## SnRh3 in Pm-3m, cubic, at the lattice parameters of Ni3Sn
DFT (LDA) results
mean density of states in a window of roughly ±0.2 eV centred on E_F: 0.786 states/eV per atom
Fermi-surface average of v_F: 4.048 10⁵ m/s

## PbSi3 in Fmm2, orthorhombic, at the lattice parameters of SnSi3
DFT-r2SCAN results
mean density of states in a window of roughly ±0.2 eV centred on E_F: 0.033 states/eV per atom

## InZnAgMn in P4mm, tetragonal, uniaxial [110] strain of -2.25%
AM05 results
mean density of states in a window of roughly ±0.2 eV centred on E_F: 0.524 states/eV per atom
Fermi-surface average of v_F: 4.033 10⁵ m/s
spin polarization ratio near the Fermi energy: -15.06 %
maximum atom-resolved spin moment: 2.927 μB
stress along the uniaxial loading direction (positive for tension): -1.818 GPa

## Cu3La4Ge in Pmm2, orthorhombic
MS-B86bl results
mean density of states in a window of roughly ±0.2 eV centred on E_F: 1.041 states/eV per atom

## Au3Pt in P4/mmm, tetragonal
SCAN+rVV10 results
mean density of states in a window of roughly ±0.2 eV centred on E_F: 0.385 states/eV per atom
Fermi-surface average of v_F: 8.499 10⁵ m/s

## ZrZn in P-3m1, trigonal, at the lattice parameters of MgZr
TM results
mean density of states in a window of roughly ±0.2 eV centred on E_F: 0.945 states/eV per atom
Fermi-surface average of v_F: 2.844 10⁵ m/s

## Heusler InPd2Sc in Fm-3m, cubic
DFT-HSE06 results
mean density of states in a window of roughly ±0.2 eV centred on E_F: 0.394 states/eV per atom
Fermi-surface average of v_F: 8.243 10⁵ m/s

## trigonal BaSi2
WC results
mean density of states in a window of roughly ±0.2 eV centred on E_F: 0.363 states/eV per atom
Fermi-surface average of v_F: 5.908 10⁵ m/s

## Ni2YGeSb in I4mm, tetragonal
rSCAN results
mean density of states in a window of roughly ±0.2 eV centred on E_F: 0.445 states/eV per atom

## L12 CoNi3 in Pm-3m, cubic, (001) biaxial strain, ε = +2.4%
DFT (LDA) results
mean density of states in a window of roughly ±0.2 eV centred on E_F: 1.524 states/eV per atom
Fermi-surface average of v_F: 2.158 10⁵ m/s
spin polarization ratio near the Fermi energy: -78.70 %
maximum atom-resolved spin moment: 1.593 μB
strain energy: 10.08 meV per atom
mean in-plane stress σ_∥ (positive = tensile): 6.429 GPa
expt.: unstrained CoNi3 (Fm-3m): ordered moment = 1.9 μB (for Co, neutron diffraction)

## Nb3CrC4 in Pm-3m, +1% biaxial strain in the (001) plane
DFT-PBEsol results
mean density of states in a window of roughly ±0.2 eV centred on E_F: 0.359 states/eV per atom
spin polarization ratio near the Fermi energy: 2.57 %
maximum atom-resolved spin moment: 1.937 μB
strain energy: 4.880 meV per atom
mean in-plane stress σ_∥ (positive = tensile): 7.245 GPa

## C49 TiSi2 in Cmcm, orthorhombic, uniaxial [001] strain of +4.5%
DFT-r2SCAN results
mean density of states in a window of roughly ±0.2 eV centred on E_F: 0.263 states/eV per atom
strain energy: 23.98 meV per atom
stress along the uniaxial loading direction (positive for tension): 11.78 GPa

## In3IrLa4 in Pmm2, orthorhombic
r²SCAN+rVV10 results
mean density of states in a window of roughly ±0.2 eV centred on E_F: 0.896 states/eV per atom

## Al3Cu2AgZrSc2 in Amm2, orthorhombic
DFT (LDA) results
mean density of states in a window of roughly ±0.2 eV centred on E_F: 0.694 states/eV per atom

## V3Hf in Fm-3m, cubic
OFR2 results
mean density of states in a window of roughly ±0.2 eV centred on E_F: 1.716 states/eV per atom
Fermi-surface average of v_F: 3.388 10⁵ m/s

## Zn2Pd in Fm-3m, cubic, at the lattice parameters of PdAl2
DFT-HSE06 results
mean density of states in a window of roughly ±0.2 eV centred on E_F: 0.267 states/eV per atom
Fermi-surface average of v_F: 12.71 10⁵ m/s

## Ti2C in P42/mnm, tetragonal, at the lattice parameters of Zr2C
MVS results
mean density of states in a window of roughly ±0.2 eV centred on E_F: 0.792 states/eV per atom

## PdTi5 in P4/mmm, tetragonal
DFT-PBEsol results
mean density of states in a window of roughly ±0.2 eV centred on E_F: 1.264 states/eV per atom
arithmetic mean of the Voigt and Reuss shear moduli: 45.18 GPa
E_VRH: 121.5 GPa
elastic modulus C11: 209.7 GPa
elastic modulus C12: 62.18 GPa
elastic modulus C13: 119.3 GPa

## PdMoZr2 in P4/mmm, tetragonal, at the lattice parameters of Ta2MoPd
DFT-PBEsol results
mean density of states in a window of roughly ±0.2 eV centred on E_F: 0.580 states/eV per atom
Fermi-surface average of v_F: 3.538 10⁵ m/s

## Ag3CuNi in Cm, monoclinic
DFT-HSE06 results
mean density of states in a window of roughly ±0.2 eV centred on E_F: 0.297 states/eV per atom

## Au2Pt in C2/m, monoclinic, uniaxial [100] strain of +2.4%
AM05 results
mean density of states in a window of roughly ±0.2 eV centred on E_F: 0.497 states/eV per atom

## Al3Nb5 in Cmmm, orthorhombic
DFT-HSE06 results
mean density of states in a window of roughly ±0.2 eV centred on E_F: 0.473 states/eV per atom

## NbWC2 in Amm2, orthorhombic
SCAN results
mean density of states in a window of roughly ±0.2 eV centred on E_F: 0.596 states/eV per atom

## CaIrSn in P4/nmm
DFT-r2SCAN results
mean density of states in a window of roughly ±0.2 eV centred on E_F: 0.452 states/eV per atom

## Nb2TaSi2C5 in P3m1, trigonal
MS-PBEl results
mean density of states in a window of roughly ±0.2 eV centred on E_F: 0.306 states/eV per atom

## Ti5CN4 in P-6m2
DFT-PBEsol results
mean density of states in a window of roughly ±0.2 eV centred on E_F: 0.850 states/eV per atom
spin polarization ratio near the Fermi energy: 1.70 %
maximum atom-resolved spin moment: 0.170 μB

## LiCu6Ge in P-6m2, on the lattice of PdCu6Ge
HISS results
mean density of states in a window of roughly ±0.2 eV centred on E_F: 0.210 states/eV per atom

## IrMo2Si3 in P4/mmm, tetragonal, (110) biaxial strain, ε = +3%
DFT-r2SCAN results
mean density of states in a window of roughly ±0.2 eV centred on E_F: 0.638 states/eV per atom
strain energy: 21.42 meV per atom
mean in-plane stress σ_∥ (positive = tensile): 7.720 GPa

## MoW in R3, rhombohedral
DFT-HSE06 results
mean density of states in a window of roughly ±0.2 eV centred on E_F: 0.331 states/eV per atom

## Nb2CuSb3 in P-4m2, tetragonal, uniaxial [001] strain of -0.75%
MN12-SX results
mean density of states in a window of roughly ±0.2 eV centred on E_F: 0.383 states/eV per atom

## Ga2CuRu in P4/mmm, tetragonal, at the lattice parameters of RuIrGa2
vdW-DF2 results
mean density of states in a window of roughly ±0.2 eV centred on E_F: 0.502 states/eV per atom

## Al3Ca in Fm-3m, cubic, at the lattice parameters of CaMg3
DFT-PBEsol results
remark: doubtful
mean density of states in a window of roughly ±0.2 eV centred on E_F: 0.687 states/eV per atom
Fermi-surface average of v_F: 7.605 10⁵ m/s